Computed values

Within r2SCAN+rVV10, Cr2SSe2 (space group #166) is found to have a maximum site-projected spin moment of 3.146 Bohr magnetons.
Within LDA, Ni3Cd (space group Pmm2) is found to have a theoretical band gap E_g of 0.0 eV.
Within BLYP, Ta3Ir2 (space group #123) is found to have a theoretical band gap E_g of 0.0 eV.
Within GGA-PBEsol, Dy2FeRu3Si4 (space group #21) is found to have a theoretical band gap E_g of 0.0 eV.
Within SevenNet-l3i5 (machine-learned potential), Lu6Cu2ZnAg3 (space group I4mm) is found to have a V/N of 21 Å^3/atom.
Within r²SCAN, Li3TaS3Te (space group R3m) is found to have an orientationally averaged effective hole mass (harmonic average) of 1.853 m_0.
SiH3F (space group #14) was studied in HSE06+D3 (remark: doubtful), where its orientationally averaged effective hole mass (harmonic average) equals 2.756 m_0.
Within N12, a 2D form of NpSO5 (biaxial strain ε_∥ = +3.6%) is found to have a net magnetization of 0.1 μ_B/atom.
MnRh3Ga2 (space group #164) (collinear uudd ordering) was studied in GGA-PBEsol, where its net magnetization equals 0.0 μ_B/atom.
Li4SrAs2 (space group #166) was studied in PET-MAD-S 1.6 (machine-learned potential), where its K_0 equals 39 GPa.
Within sX-LDA, C20H16Br4InS8Se8 (space group #2) (P = 1 GPa) is found to have a theoretical band gap E_g of 0.0 eV.
Nb2MoO8 (space group #35) (P = 5 GPa) was studied in DD-RSH-CAM, where its theoretical minimum direct band gap equals 3.618 eV.